amorphous InGaZnO4, O atom (bonded to 3 Ga; 2.84 Å from the defect) at an O vacancy holding one H (charge -1; as H on metal; the missing O was bonded to 2 Ga and 1 Zn; nearest metals Ga at 1.9 Å, Zn at 2.5 Å, Ga at 2.9 Å, Ga at 3.1 Å and In at 3.6 Å)
functional: HSE06 on r²SCAN geometries
remark: such values missed their lab check; a learned potential made the glass; metals trap two of the electrons, and in HSE06 such forms are almost never as stable as charge +1; includes a lasting rearrangement of the glass
¹⁷O quadrupole coupling C_Q (eQV_zz/h): 4.80 MHz